4H-SiC, substitutional Au impurity at the C site (Au_C), 4H polytype, C(h) site, q = +1, no phonon-carrier scattering, defect concentration 1×10²⁰ cm⁻³ by HSE06 (partly with r2SCAN force constants) + T-matrix and Boltzmann transport (remark: the same calculation in r2SCAN missed its lab check on dopants that give free carriers; from a small supercell, whose images affect the defect strongly) -> average inverse relaxation time for phonon-defect scattering at 2 THz (mass term only) 5.2 ns⁻¹, average inverse relaxation time for phonon-defect scattering at 3 THz (mass term only) 70 ns⁻¹, average inverse relaxation time for phonon-defect scattering at 4 THz (mass term only) 840 ns⁻¹, average inverse relaxation time for phonon-defect scattering at 6 THz (mass term only) 130 ns⁻¹, average inverse relaxation time for phonon-defect scattering at 8 THz (mass term only) 63 ns⁻¹, average inverse relaxation time for phonon-defect scattering at 12 THz (mass term only) 80 ns⁻¹